Simulation summary

Formula & Symmetry & Functional & Result \\
\hline
CaAl3Zn & I4mm & SevenNet-0 (machine-learned potential) & formation enthalpy -0.27 eV/atom \\
tetragonal Rb2HgSnTe4 & I-42m, no. 121 & vdW-DF2 & average volume per atom 51.0 Å^3/atom \\